- BaPbZr$_{2}$O$_{6}$ [P4/mmm, tetragonal], -4.5% uniaxial strain parallel to [110]: DFT (LDA) uniaxial stress, positive in tension -10.60 GPa
- SrNi$_{2}$As$_{2}$ [I4/mmm, tetragonal], (001) biaxial strain, ε = -1.2%: MACE-MPA-0 (machine-learned potential) volume 17.9 Å³/atom
- Ba2CdHgTe4 [Pmn21]: MACE-MPA-0 (machine-learned potential) shear modulus (Hill average) 9.49 GPa, Young's modulus (Hill average) 24.99 GPa, Poisson's ratio (Hill average) 0.316, longitudinal speed of sound in a polycrystal 2.476 km/s, transverse speed of sound in a polycrystal 1.284 km/s, elastic Debye temperature 125.5 K
- Sn$_{2}$CGe [P6$_{3}$mc, hexagonal], (0001) biaxial strain, ε = +1%: DFT-PBEsol lattice constant a 3.937 Å, lattice constant c 13.18 Å, density 6.045 g/cm³, mean distance to the nearest neighbour 2.322 Å, shortest distance from C to its first shell of neighbours 2.197 Å, longest distance from C to its first shell of neighbours 2.351 Å
- rock salt lanthanum monoarsenide [Fm-3m, cubic], (001) biaxial strain, ε = -2%: MACE-MPA-0 (machine-learned potential) energy relative to the unstrained cell 12.70 meV/atom, mean in-plane stress, positive in tension -3.571 GPa
- HfGe$_{2}$N$_{4}$ [Pm, monoclinic]: HSE06@PBE computed band gap 2.51 eV
- ordered Hg$_{0.5}$Zn$_{0.5}$Te [P-4m2, tetragonal]: DFT-PBEsol volume 31.2 Å³/atom
- PbH$_{2}$GeO$_{4}$ [I-42d, tetragonal], 6 GPa: DFT (r2SCAN) lattice constant a 7.270 Å, lattice constant c 6.662 Å, density 6.524 g/cm³, mean distance to the nearest neighbour 1.435 Å, mean distance from the Pb site to its 8 nearest neighbours 2.618 Å
- B1 zirconium(III) nitride: MS2 density of states within about 0.2 eV of the Fermi level 0.321 states/eV per atom, mean Fermi velocity 10.49 10⁵ m/s
- tellurium-I, +1% strain along the [1-100] axis, no transverse cell relaxation: B3LYP computed band gap 0.66 eV; vs experiment: unstrained Te (hexagonal, P3121): band gap = 0.33 eV
- Fe$_{7}$CoPdNi$_{5}$ [P4mm, tetragonal], (001) biaxial strain, ε = -1.5%: vdW-DF-C09 net magnetic moment 1.59 μB/atom
- ZrSnS4, sheet, on the lattice of ZrSnSe4: DFT-PBEsol electron affinity 6.33 eV